DFT results

fcc Ir Σ5 (001) twist grain boundary containing S (substituting on the most open Ir site, one solute atom per 0.74 nm²) was studied in r2SCAN (remark: this method missed its lab check), where its segregation energy from a substitutional site in bulk Ir (negative if bound) equals -1.24 eV.